Simulation summary

At the HSE06+D3(BJ)//r2SCAN+rVV10 level, a single adatom of Pb on a one-layer-thick MoTe₂ sheet (remark: the same calculation in r2SCAN+rVV10 missed its lab check on metal adatoms) shows an energy of adsorption from the free atom (negative for stable adsorption) of -1.402 eV.
According to r2SCAN on r2SCAN+rVV10 geometries, a surface Si atom (bonded to O and N, and to 2 O of the adsorbate; 1.6 Å below the adsorbate-free surface's top heavy atom) beside reacted RuO4 (turned into H2NO4Ru (with NH2 from the slab, on Si)) on amorphous Si₂N₂O slab with 1.7 NH₂/nm², 3.4 OH/nm² and 3.4 NH/nm² on its surface (coverage 0.85 per nm²) (remark: one small patch, and a learned potential made the glass; the surface is metastable, as it has a lower form; other products may be lower; less sure, as electrons probably drifted into a level that the hole pulls down) has a q_Bader(Si) with the core hole (hole charge included) of 3.30 e.
According to r2SCAN meta-GGA, Ti_{Al}–Hf_{Al} in 2H-aluminum nitride (in its lowest form at each charge) (remark: not checked against measurements) has a relaxation volume of the defect with charge 0 of 13.7 Å³, a formation energy sensitivity to equibiaxial tensile strain in the (001) plane for the defect with charge 0, ∂E_form/∂ε of -332 meV/%, a rate of change of the formation energy with uniaxial-stress tensile strain along [100], q = 0, lowest value over orientations of -149 meV/% and a strain derivative of the defect formation energy for uniaxial stress along [100] (tensile strain positive), charge state 0, maximum over defect orientations of -68 meV/%.
According to RPBE ΔSCF on r2SCAN+rVV10 geometries, a C atom (bonded to H, 2 C and Mg; one of 2 alike) of intact adsorbed MgCp2 on bare RuAl(110) (coverage 1.00 per nm²) (remark: not checked against measurements; partly dissociated, with a bond stretched by over 18%; at best metastable, as a reacted form is lower) has a core-level C 1s binding-energy shift (relative to C bonded to H, 2 C and Mg in gaseous MgCp2, after adding the adsorbate-free surface's work function) of -1.17 eV.
According to rev-vdW-DF2, AlH₃(N(CH₃)₃) adsorbed on the Al/Rh-terminated (110) surface of RhAl, precovered with 3.0 PF₃/nm² (1.01 nm² cell) has a longest Al–H bond in the adsorbed species of 1.93 Å.
According to r2SCAN with half a core hole, an O atom (neighbours Ga at 1.84 Å (which has 4 O), Ga at 2.00 Å (5 O), Zn at 2.05 Å (4 O), Zn at 2.18 Å (5 O)) in amorphous mixed oxide of indium, gallium and zinc in the atomic proportions 3:2:1 (defect-free, quenched sample 7, 1 eV broadening, energy scale calibrated to ZnO's measured peak) (remark: not checked against measurements; a learned potential made the glass) has an O K-edge absorption intensity at the top of peak 1 of 2 (as a cross section) of 1.17 Mb and an absolute height of the 2nd of 2 peaks in the oxygen K-edge absorption spectrum of 1.10 Mb.
According to DD-PBE0, Cl_O in amorphous In-Ga oxide (In:Ga = 1:2) (mean over sites) (remark: a learned potential made the glass; not checked against measurements; a lower hop is often missed; one hop doesn't show how mobile it is) has a minimum single-hop activation energy for Cl migration, q = +1 of 2.00 eV.
According to r2SCAN-D4//rev-vdW-DF2, solid Hf(C5H5)2(CH6B)Cl (CH6B has SMILES [BH3-]C) (molecular crystal, space group P21/c, 8 formula units per primitive cell, hypothetical packing copied from the Zr analogue) (remark: the same calculation in rev-vdW-DF2 missed its lab check on differences between like compounds) has a static energy of sublimation ΔE_sub, phonons and molecular vibrations excluded of 100.3 kJ mol⁻¹, a ΔH_sub(298 K) estimated as ΔE_static − 2RT of 95.4 kJ mol⁻¹ and a D4 dispersion correction to the static sublimation energy of 55.0 kJ mol⁻¹.